Calculated properties

PET-OMat-S (machine-learned potential) predicts that BaYCu2Pb2 intermetallic [P-3m1] has a heat of formation of -0.4 eV atom⁻¹.
LDA predicts that the magnesium cadmium mercury selenide MgCd2HgSe4 [P3m1] has a heat of formation of -0.6 eV atom⁻¹.
PBEsol predicts that Cu3PS4 [I-42m] has a heat of formation of -0.3 eV atom⁻¹.
r2SCAN gives Pb2Si5C5Sn2 [R3m] a heat of formation of 0.5 eV atom⁻¹.
SevenNet-0 (machine-learned potential) predicts that the barium thallium phosphide Ba3Tl2P4 [C2/c] has a heat of formation of -0.6 eV atom⁻¹.
MACE-MPA-0 (machine-learned potential) predicts that InPdNiSrSi [Pma2] has a heat of formation of -0.6 eV atom⁻¹.
MS2 predicts that TaWO5 [C2/c] (remark: doubtful: it includes the strain energy of another functional's geometry) has a heat of formation of -2.4 eV atom⁻¹.
BLYP gives the cesium rubidium vanadium nitride CsRbV2N4 [F-43m] a heat of formation of -0.8 eV atom⁻¹.
r2SCAN gives BaMnO2 [P3121] a heat of formation of -2.4 eV atom⁻¹.
r2SCAN+rVV10+SOC predicts that HfZr3Pb2As2 [P-3m1] (P-3m1 order with 0% unlike pairs) (remark: doubtful: it includes the strain energy of another functional's geometry) has a heat of formation of -0.8 eV atom⁻¹.
rVV10 predicts that ScIr2Ga4 [R-3m] (remark: doubtful: it includes the strain energy of another functional's geometry) has a heat of formation of -0.5 eV atom⁻¹.
SevenNet-0 (machine-learned potential) gives FeSn2 [Fddd] a heat of formation of 0.0 eV atom⁻¹.
AM05 gives the sodium tin hydride NaSnH [P2_1/m] (remark: doubtful: it includes the strain energy of another functional's geometry) a heat of formation of -0.1 eV atom⁻¹.
r2SCAN predicts that TaRu3 [Pmm2] has a heat of formation of -0.1 eV atom⁻¹.
LDA predicts that Ga6N2P3Sb [Pm] (remark: doubtful: it includes the strain energy of another functional's geometry) has a heat of formation of -0.2 eV atom⁻¹.
OFR2 predicts that the scandium selenide Sc2Se [P-3m1] (remark: doubtful: it includes the strain energy of another functional's geometry) has a heat of formation of -1.1 eV atom⁻¹.